Calculated properties

| compound | symmetry | theory | calculated largest eigenvalue gap in the neighborhood of the Fermi level [eV] | calculated electronic gap between occupied and empty levels [eV] |
|---|---|---|---|---|
| Ga₆TeSe₅ | P3m1, no. 156 | TM | 0.925 | 0.925 |